According to RPBE, diffusive transport of fluorine along the Σ5[001](210) symmetric tilt GB in molybdenum (bcc) (remark: the same calculation in r2SCAN missed its lab check) has a migration activation energy E_m of the F interstitial along [001] of 0.43 eV and a migration activation energy E_m of the F interstitial along [12̄0] of 1.67 eV.